amorphous InGaZnO4 of low density (4.75 g/cm³), Ga atom (bonded to 4 O at 1.84 to 1.90 Å), defect-free, quenched sample 2; r²SCAN with semicore states (remark: such values missed their lab check; a learned potential made the glass); quadrupole coupling C_Q of ⁷¹Ga 16.5 MHz